Calculated properties

orthorhombic Ni₂Co₃RuTa₂ (Cmmm) / rev-vdW-DF2 (remark: doubtful: it includes the strain energy of another functional's geometry) / formation energy -0.3 eV/atom
orthorhombic Cu₂Mg₅Ca(010) surface (Immm), 4.1 Å slab / HSEsol / computed band gap 0.0 eV
trigonal AcLiSbH (P3m1), neutral point defect V_H, 32-atom cell, chemical potentials of the pure elements / DFT-HSE06 (remark: doubtful: it includes the strain energy of another functional's geometry) / formation energy 1.0 eV
TaLaSi₃, (112̄0) slab, thickness ≈ 9 Å, indices referred to the ordered cell, Ga substituted for the outermost Si / DFT-PBEsol / work function 4.3 eV
tetragonal InTl₄Br₅ (I4/m) / DFT-PBEsol / hole mass (harmonic mean over directions) 0.384 m_e / shear modulus (Hill average) 7.15 GPa / Young's modulus (Hill average) 19.27 GPa / elastic constant C11 41.90 GPa / elastic constant C12 13.75 GPa
CaPd4In2Sn (R-3m) / PET-OMat-S (machine-learned potential) / shear modulus (Hill average) 22.48 GPa / Young's modulus (Hill average) 62.17 GPa / elastic constant C11 135.0 GPa / elastic constant C12 74.03 GPa / elastic constant C13 65.32 GPa / elastic constant C33 120.1 GPa
orthorhombic TiSc₃N₄ (Cmmm), neutral point defect V_Sc (site 1 of 2), supercell of 32 atoms / DFT-PBEsol / density of states within about 0.4 eV of the Fermi level 0.104 states/eV per atom
orthorhombic Bi₂HgCaBa (Cmc2₁) / SevenNet-l3i5 (machine-learned potential) (remark: without LO-TO splitting) / highest zone-center phonon 152 cm-1
orthorhombic PdV₄ (Fmmm) / r2SCAN+D3(BJ)-ATM / volume 13 Å³/atom
monoclinic In₃Cu(010) surface (P2₁/m), 11.8 Å slab / BEEF-vdW (remark: doubtful: it includes the strain energy of another functional's geometry) / surface energy 0.5 J/m2
C15 Co₂Ta (Fd3̄m), point defect Ti_Co, dopant: Ti, 25% / DFT-r2SCAN / density of states within about 0.4 eV of the Fermi level 0.974 states/eV per atom / spin polarisation near the Fermi level -4.43 % / net spin moment of the cell 1.251 μB / largest spin moment on one atom 0.261 μB
RuIr3 (Pm-3m), (111) surface, 8.8 Å film / DFT-r2SCAN / surface energy 2.6 J/m2